compound	space group	system	functional	remark	CQ(⁷³Ge) [MHz]	Voronoi spin population of the atom [electrons]
rutile GeO2	P42/mnm	Zn on Ge's site, charge 0, spin 1, about Cs symmetry, nucleus: Ge with 6 O at 1.82 to 1.95 Å, 1.95 Å from the atom with the most spin	PBEsol on HSE06 geometries	another electronic state than HSE06's	16.8	-0.005